DFT results

Formula & Space group & Functional & Absorptive part ε_2 of the interband dielectric function averaged from 800 to 2500 nm \\
\hline
LaScAgZn & F-43m & r2SCAN & 35 \\
rubidium hexabromoantimonate(IV) (Rb2SbBr6) & Fm-3m & r²SCAN+rVV10 & 0.01 \\
La2ScPd3Sn4 & P-4m2 & r2SCAN & 25 \\
La3TiSb5 & P6_3/mcm & r²SCAN+rVV10 & 21 \\
YRh2Au & P4/mmm & r2SCAN & 28 \\
Mn4Ni2GeSi & P-4m2 & r2SCAN & 30 \\
Ir2ZnSi & P4/mmm & r2SCAN & 21 \\
Fe3Ge & I4/mmm & r2SCAN & 23 \\